Calculated properties

* Si₂GeP₃, 2D sheet: GGA-PBEsol ionization energy 5.8 eV
* 2H-SnS2 (P-3m1), sheet, 2 layers: PBEsol+D3(BJ) ionization energy 6.7 eV; vs experiment: SnS2 (P-3m1): ionisation energy 6.44 eV (single crystal, 300 K, slight surface contamination, possible band bending, XPS)
* HfTiO4 (P21/m), (010) surface, 3.8 Å film: GGA-PBE ionization energy 7.6 eV
* Al₂NP (P3m1), (112̄0) face, d_slab = 5.2 Å: PBE+D3(BJ) ionization energy 5.4 eV